First-principles data

Compound & Case & Method & Remark & Activation energy E_a, referenced to the adsorbed state [eV] & Saddle-point energy relative to the separated reactants [eV] & E_a,rev (from the adsorbed products) [eV] & Effective barrier including desorption, defined as the largest rise from any state to a later state [eV] \\
\hline
a-SiO₂ with 4.1 OH/nm² & etch step (*O)3Si(OH) + HF(g) + H2O(g) → (*O)3SiF + H2O(g) + H2O(g) (HF replacing OH, with H2O as the proton's relay), site with one Si atom initially bonded to four O atoms (1.60, 1.63, 1.64, 1.64 Å), 1.45 nm² surface cell & ωB97M-V//r²SCAN+rVV10 with a CCSD(T) cluster correction & r2SCAN+rVV10 missed its lab check on barriers; one patch of a glass that a learned potential made; one site of one small amorphous model; the surface is metastable, as it has a lower form & 0.85 & -0.32 & 0.89 & 0.89 \\